According to ωB97X-D3(BJ), gaseous Mo(C2Me2)(CO)5 (name: (2-butyne)pentacarbonylmolybdenum) has a Mo Hirshfeld charge of 0.20 e, a Hirshfeld charge on the 2-butyne ligand of 0.10 e, a least positive net Hirshfeld charge on one coordinated CO of -0.11 e and a highest q_Hirshfeld among the carbonyl ligands of -0.05 e.